First-principles data

monoclinic PtNiNb (C2/c) was studied in PET-MAD-S 1.6 (machine-learned potential), where its volume per atom equals 14.4 Å3/atom. ZrTa (P4/nmm) (on the lattice of ZrMo) was studied in HSE06 hybrid DFT, where its calculated energy gap equals 0.00 eV. rhombohedral Ca2BN2H (R-3m) was studied in PET-MAD-S 1.6 (machine-learned potential), where its bulk elastic modulus equals 46 GPa. Within r2SCAN+D3(BJ)+SOC, Zn3WN4 (I-42m) is found to have a volume per atom of 12.0 Å3/atom. Within SevenNet-l3i5 (machine-learned potential), B19 TiPd (Pmma) (remark: without LO-TO splitting) is found to have a maximum zone-center phonon frequency (no LO-TO splitting) of 197 cm⁻¹. Within EAM (force field), fcc copper (ε_[110] = +1%, uniaxial) is found to have a strain-induced change in total energy of 0.464 meV atom⁻¹ and a σ (uniaxial, tension positive) of 1.240 GPa. Within HISS, rhombohedral Ga4BNP4 (R3m) is found to have a calculated energy gap of 0.91 eV. orthorhombic AlCuMg (Imma) (under 5 GPa pressure) was studied in r2SCAN meta-GGA, where its a equals 5.036 angstrom, its length of lattice vector b equals 5.116 angstrom, its cell parameter along the c axis equals 6.897 angstrom, its theoretical density equals 4.292 g/cm^3, its average distance from each atom to its closest neighbor equals 2.606 angstrom and its minimum first-shell distance around Al equals 2.489 angstrom. Within non-SCC DFTB (tight binding), 15R-silicon carbide ((11-20)-plane biaxial strain: -0.8%) is found to have a strain-induced change in total energy of 2.223 meV atom⁻¹ and a direction-averaged in-plane stress σ_ip (positive for tension) of -4.328 GPa. rhombohedral Al3Pt4La (R-3m) was studied in r2SCAN+SOC, where its D(E) averaged from about 0.2 eV below to about 0.2 eV above E_F equals 0.260 states/eV per atom. Within r2SCAN meta-GGA, Sc5InN6 (P-3m1) (remark: without LO-TO splitting) is found to have a maximum zone-center phonon frequency (no LO-TO splitting) of 662 cm⁻¹. Within r2SCAN meta-GGA, tetragonal ZrSc4 (I4/m) is found to have a volume per atom of 24.4 Å3/atom. Within r2SCAN+D3(BJ)+SOC, monoclinic Al4InPAs4 (Cm) (remark: doubtful: it includes the strain energy of another functional's geometry) is found to have an E_f of -0.57 eV atom⁻¹. tetragonal Ir2SrAs2 (I4/mmm) was studied in TPSS, where its calculated energy gap equals 0.00 eV. Within PET-OMat-S (machine-learned potential), orthorhombic Sb2S2Se (Pnnm) is found to have a shear modulus (VRH average) of 15.78 GPa, an E_VRH of 39.84 GPa, an ω_max(Γ) of the simulation cell of 265.9 cm⁻¹, a ν_H of 0.263, an isotropic aggregate V_P of 3.345 km/s and a transverse sound velocity v_t of the polycrystalline aggregate of 1.898 km/s. perovskite GaYO3 was studied in DFT (PBEsol), where its E_f equals -2.81 eV atom⁻¹. rhombohedral Pb5SSe2Te2 (R-3m) was studied in HSE06 hybrid DFT, where its calculated energy gap equals 0.87 eV. trigonal AlGa2NP2 (P3m1) was studied in r2SCAN meta-GGA, where its a equals 3.652 angstrom, its cell parameter along the c axis equals 8.903 angstrom, its theoretical density equals 3.914 g/cm^3, its average distance from each atom to its closest neighbor equals 2.135 angstrom, its minimum first-shell distance around P equals 2.285 angstrom and its longest center-to-vertex distance in the P coordination polyhedron equals 2.335 angstrom. Within r2SCAN meta-GGA, rhombohedral InCdSbTe (R3m) is found to have a calculated energy gap of 0.46 eV. Nb4SiC2P (P-6m2) was studied in PET-OMAD-S (machine-learned potential), where its lowest zone-center optical phonon frequency (negative if imaginary) equals 113.9 cm⁻¹. tetragonal MgFe2Y3 (P4/mmm) was studied in HSE06 hybrid DFT (remark: doubtful: it relaxed to a cell whose proportions differ from the given one's by over 8%), where its net magnetization equals 0.93 Bohr magnetons per atom. rhombohedral PbGe3Si2N8 (R-3m) was studied in PET-OMat-S (machine-learned potential), where its volume per atom equals 10.5 Å3/atom. Sb3O4I (P4/mmm) was studied in HSE06 hybrid DFT (remark: doubtful: it includes the strain energy of another functional's geometry), where its E_f equals -0.94 eV atom⁻¹. Within SOGGA11, trigonal HgCd3STe3 (P3m1) is found to have an E_f of -0.45 eV atom⁻¹.